[SOGGA] Mg1 O1 Zr3 (space group Pm-3m), boron substitutional on oxygen, 1 in 8: energy of substitution = 4.24 eV
[r2SCAN+SOC] P2 Sc1 Zr1 (space group R-3m), tantalum substitutional on zirconium, 1 in 7 (remark: doubtful: it includes the strain energy of another functional's geometry): energy of substitution = 2.02 eV
[hybrid DFT (HSE06)] gamma-MoC (space group P-6m2), Ca substituting for Mo, 1 in 18: energy of substitution = 6.22 eV
[optB88-vdW] B1 Ba1 Bi1 S4 (space group P-1), zinc substitutional on boron, 1 in 6 (remark: doubtful: it includes the strain energy of another functional's geometry): energy of substitution = 1.66 eV
[hybrid DFT (HSE06)] B1 P1 Si2 (space group I-42d), antimony substitutional on phosphorus, 1 in 16 (remark: doubtful: it includes the strain energy of another functional's geometry): energy of substitution = 1.93 eV
[DFT (r2SCAN)] Ca3LaTi4O12 (space group Pm), N substituting for O (site 4 of 8), 1 in 24: energy of substitution = 3.17 eV
[hybrid DFT (HSE06)] B4 Hf1 Ti1 (space group I-4m2), niobium substitutional on titanium, 1 in 9 (remark: doubtful: it includes the strain energy of another functional's geometry): energy of substitution = 0.44 eV
[PET-OMat-S (machine-learned potential)] rock-salt hafnium nitride (space group Fm-3m), nickel substitutional on hafnium, 1 in 16: energy of substitution = 3.03 eV